| Compound | Space group | System | Method | q_Bader(Zn) for one atom 4.3 Å from the defect center [e] |
|---|---|---|---|---|
| InGaZnO4 | P2/m | Si on Ga's site next to a vacancy of Zn, Ga and Zn ordered in rows, charge -1 | DFT (r2SCAN) | 1.34 |